DFT results

Q: What does GGA-PBEsol give for an isolated sheet of TaSe<sub>2</sub> (tantalum selenide)?
A: The work function φ is 4.72 eV.

Task: estimate the PBE+D3(BJ) result for an In<sub>Mo</sub> center in TaMoS<sub>4</sub> (tantalum molybdenum sulfide) (space group P-6m2, No. 187) (on 1 of 4 sublattice sites).
Answer: cell parameter a 3.298 Å, lattice constant c 11.94 Å, mean dopant-site bond length (CN = 6) 2.573 Å and ΔV<sub>atom</sub>/V<sub>atom</sub> 3.834 %

Task: estimate the PBE+D3(BJ) result for a neutral Vac<sub>Bi</sub> center (next to 3 Bi and 3 S) in Bi<sub>4</sub>SeS (space group P-3m1, No. 164) (36 atoms per supercell).
Answer: DOS near E<sub>F</sub> (about ±0.4 eV) 0.407 states/eV per atom

Q: What does LDA give for a neutral Ge-on-Sb antisite in ScGe2SbTe5 (space group P3m1) (36-atom cell, from the pure elements) (remark: doubtful: it includes the strain energy of another functional's geometry)?
A: The defect formation energy is 0.20 eV.

Task: estimate the LDA result for a neutral Vac<sub>Al</sub> center in GaAlNAs (space group P3m1, No. 156) (36-atom cell, chemical potentials of the pure elements) (remark: doubtful: it includes the strain energy of another functional's geometry).
Answer: defect formation energy 0.91 eV

Q: What does MACE-MPA-0 (machine-learned potential) give for a neutral Vac<sub>Ta</sub> center (site 2 of 2) in HfTa<sub>4</sub>C<sub>5</sub> (hafnium tantalum carbide) (space group C2/m, No. 12) (30-atom cell, chemical potentials of the pure elements)?
A: The defect formation energy is 4.57 eV.

Task: estimate the MACE-MPA-0+D3(BJ) (machine-learned potential) result for a (001)-oriented HfOS surface (space group P2<sub>1</sub>3, No. 198) (11.3 Å thick layer).
Answer: specific surface energy 1.81 J m⁻²

Q: What does GGA-PBE give for the (100) surface of LaScSb (space group I4/mmm) (6.7 Å film) (remark: doubtful: it includes the strain energy of another functional's geometry)?
A: The specific surface energy is 1.02 J m⁻².

Task: estimate the r²SCAN result for N substituting for O (site 5 of 5) in SiO2 (space group C2) (4.17% N) (remark: doubtful).
Answer: highest spin magnetic moment among all atomic sites 0.584 μ_B

Task: estimate the r²SCAN+D4 result for a neutral C interstitial in Ag (space group Fm-3m) (27-atom cell, from the pure elements) (remark: doubtful: it includes the strain energy of another functional's geometry).
Answer: defect formation energy 3.86 eV

Task: estimate the PW91 result for the (100) surface of RuPb2 (space group P42/mnm) (10.1 Å film) (remark: doubtful: it includes the strain energy of another functional's geometry).
Answer: specific surface energy 0.89 J m⁻²

Q: What does GGA-PBEsol give for the (010) face of PdNiSi<sub>2</sub> (palladium nickel silicide) (space group Pmc2<sub>1</sub>, No. 26) (5.8 Å thick layer)?
A: The mean NN distance is 2.326 Å, the film thickness t from the outermost nuclear positions is 4.707 Å and the shortest interatomic distance d<sub>min</sub> is 2.292 Å.